Calculated properties

Ti3Co3Si2Ge [P-6]
functional: SCAN
remark: doubtful: it includes the strain energy of another functional's geometry
energy of mixing ΔE_mix (reference states: TiCoGe and TiCoSi, both in space group P31m): -9.861 meV per atom